First-principles data

DFT-PBEsol predicts that the Nb2WMo2(100) surface (C2/m, No. 12) (19.5-Å-thick slab) has a ⟨d_NN⟩ of 2.679 Å, a film thickness (nucleus to nucleus) of 17.93 Å and a minimum interatomic distance of 2.580 Å.
DFT-PBE gives NbN (Amm2) (under -0.75% of biaxial strain in the (11-20) plane) a cell parameter a of 2.859 Å, a cell length b of 2.973 Å and a lattice parameter c of 5.088 Å.